- low-density a-InGaZnO4 containing one V_O, ρ = 4.75 g cm⁻³, N = 168 atoms, sample 7: r²SCAN + transition-state theory (remark: a learned potential made the glass; not checked against measurements) log10 of the defect diffusion coefficient in cm²/s at 100 °C, with the Fermi level at the CBM and trapping at charge 0 -23.1, log10 of the defect diffusion coefficient in cm²/s at 200 °C, with the Fermi level at the CBM and trapping at charge 0 -18.7, log10 of the defect diffusion coefficient in cm²/s at 300 °C, with the Fermi level at the CBM and trapping at charge 0 -15.9, log10 of the defect diffusion coefficient in cm²/s at 400 °C, with the Fermi level at the CBM and trapping at charge 0 -13.9